Computed values

An Al atom occupying a Ge lattice site in Co₇Ge₆Ti₄ (space group Im3̄m) (1 out of 12) was studied in HSE, where its near-Fermi-level density of states (DOS, window half-width ≈ 0.4 eV) equals 0.546 states/eV per atom.
A neutral Sr interstitial in Ba3SrAu4 (space group Im-3m) (32-atom cell) was studied in HSE, where its near-Fermi-level density of states (DOS, window half-width ≈ 0.4 eV) equals 0.625 states/eV per atom.